DFT results

TiN/o-HfO2/TiN stack in short circuit ((001)-oriented Pca2_1 film, Ti-terminated (111) electrodes), 8 cation planes thick, rock-salt TiN strained to fit the film, abrupt single-domain model, polarization counted from cubic fluorite, with 1/2 F added for each outermost cation at its top interface, polarized away from the top interface / RPBE on r2SCAN+rVV10 geometries (remark: not checked against measurements) / out-of-plane electric field in the film (negative when opposite to the polarization): -0.3 MV/cm
a shorted capacitor of tetragonal (P4mm) BaTiO3 (001) between Rh(001) electrodes, 17 cation planes thick, ending in BaO, fcc Rh strained to fit the film, abrupt single-domain model / self-consistent HSE06 on r2SCAN+rVV10 geometries (remark: not checked against measurements; a hybrid is unreliable in the metal) / out-of-plane electric field in the film (negative when opposite to the polarization): 1.2 MV/cm
VN/o-HfO2/VN stack in short circuit ((001)-oriented Pca2_1 film, V-terminated (111) electrodes), 8 cation planes thick, rock-salt VN strained to fit the film, abrupt single-domain model, polarization counted from cubic fluorite / PBEsol on r2SCAN+rVV10 geometries (remark: not checked against measurements) / out-of-plane electric field in the film (negative when opposite to the polarization): 2.8 MV/cm
TiC/o-ZrO2/TiC stack in short circuit ((001)-oriented Pca2_1 film, Ti-terminated (111) electrodes), 8 cation planes thick, rock-salt TiC strained to fit the film, abrupt single-domain model, polarization counted from cubic fluorite / TASK on r2SCAN+rVV10 geometries (remark: not checked against measurements; the film became distorted at an interface) / out-of-plane electric field in the film (negative when opposite to the polarization): -0.9 MV/cm
a shorted capacitor of wurtzite AlN (0001) between Ru(0001) electrodes, 8 cation planes thick, hcp Ru strained to fit the film, abrupt single-domain model, with 2/3 N added for each outermost cation at its top interface, polarized toward the top interface / PBEsol on r2SCAN+rVV10 geometries (remark: not checked against measurements) / out-of-plane electric field in the film (negative when opposite to the polarization): -0.2 MV/cm
short-circuited Ti(0001)/wurtzite Al0.86B0.14N(0001)/Ti(0001) capacitor, 8 cation planes thick, ordered alloy with zigzag chains of the rarer cation, hcp Ti strained to fit the film, single domain / PBEsol on r2SCAN+rVV10 geometries (remark: not checked against measurements; an electrode reconstructed; an interface reacted) / out-of-plane electric field in the film (negative when opposite to the polarization): 0.1 MV/cm
Al/o-Hf0.5Zr0.5O2/Al stack in short circuit ((001)-oriented Pca2_1 film, (110)-oriented metal), 8 cation planes thick, ordered alloy, fcc Al strained to fit the film, abrupt single-domain model, polarization counted from cubic fluorite / r2SCAN+rVV10 (remark: not checked against measurements; the electrode is strained by up to 6.9%; an electrode reconstructed) / out-of-plane electric field in the film (negative when opposite to the polarization): 2.3 MV/cm
a shorted capacitor of tetragonal (P4mm) KNbO3 (001) between Ru-ended RuAl(001) electrodes, 16 cation planes thick, ending in NbO2 below and KO above, CsCl-type RuAl strained to fit the film, abrupt single-domain model, polarized away from the top interface / RPBE on r2SCAN+rVV10 geometries (remark: not checked against measurements; the electrode is strained by up to 5.8%; sensitive to the k-mesh; carriers spilled into the film in r2SCAN+rVV10, so barriers and fields reflect a pinned band edge, not the interface) / out-of-plane electric field in the film (negative when opposite to the polarization): -1.6 MV/cm
Re/o-Hf0.5Zr0.5O2/Re stack in short circuit ((001)-oriented Pca2_1 film, (0001)-oriented metal), 8 cation planes thick, ordered alloy, hcp Re strained to fit the film, abrupt single-domain model, polarization counted from cubic fluorite / RPBE on r2SCAN+rVV10 geometries (remark: not checked against measurements; the electrode is strained by up to 5.5%) / out-of-plane electric field in the film (negative when opposite to the polarization): 5.0 MV/cm
short-circuit capacitor model of (001) ZrO2 in the monoclinic P21/c structure, contacted on both sides by IrO2(100) with O termination, 8 cation planes thick, clamped to the polar phase's lattice, twofold axis a along the polar phase's long axis, rutile IrO2 strained to fit the film, single domain / TASK on r2SCAN+rVV10 geometries (remark: not checked against measurements; an electrode reconstructed) / magnitude of the out-of-plane electric field in the film: 0.0 MV/cm
a shorted capacitor of polar (Pca21) ZrO2 (001) between SrO-ended SrVO3(001) electrodes, 8 cation planes thick, cubic perovskite SrVO3 strained to fit the film, abrupt single-domain model, polarization counted from cubic fluorite / self-consistent HSE06 on r2SCAN+rVV10 geometries (remark: not checked against measurements; the electrode is strained by up to 6.3%; sensitive to spin; a hybrid is unreliable in the metal) / out-of-plane electric field in the film (negative when opposite to the polarization): 4.2 MV/cm
shorted Hf0.5Zr0.5O2 FeCAP (Pca21 phase, (001) orientation) with TiN(110) on both sides, 8 cation planes thick, ordered alloy, rock-salt TiN strained to fit the film, abrupt single-domain model, polarization counted from cubic fluorite / PBEsol on r2SCAN+rVV10 geometries (remark: not checked against measurements) / out-of-plane electric field in the film (negative when opposite to the polarization): -7.4 MV/cm